Computed values

Calculations on Ba$_{2}$Sr$_{6}$RhIr in Fm$\bar{3}$m, #225 with r²SCAN yield a magnetisation of 0.062 T and a spin polarisation at Fermi level of -50 %. Calculations on NbPdS2 in P63/mmc with r²SCAN yield a formation energy of -0.92 eV per atom.